hexagonal close-packed Pb, started as hcp by WC (remark: doubtful: it includes the strain energy of another functional's geometry) -> energy relative to the fcc structure 6.19 meV/atom